Computed values

We ran PBEsol on 4H-SiC in P63mc (started as P63mc (form 1)) and found that its total energy with respect to the R3m structure is -0.35 meV atom⁻¹.